Calculated properties

compound & space group & case & functional & result \\
\hline
CaZr4O4 & P2/m & - & r2SCAN & average volume per atom 16.5 Å³/atom \\
Y7As3Se6 & P-31m & - & r2SCAN & bulk modulus 54 GPa \\
Cd2OF2 & Ibca & - & r2SCAN+rVV10 & shear elastic modulus 23 GPa; Young's modulus of elasticity 65 GPa \\
V4AlC3 MAX phase & P63/mmc & (10-12) surface & r2SCAN & work function φ 3.80 eV \\